Computed values

Mo2BGe (P63/mmc)
functional: PET-OMat-S (machine-learned potential)
lowest zone-center optical phonon frequency (negative if imaginary): 93.85 cm-1

GaBP2 (P-4m2), +0.8% uniaxial strain along [100]
functional: r²SCAN
strain-induced change in total energy: 0.729 meV per atom
uniaxial tensile stress (negative in compression): 1.808 GPa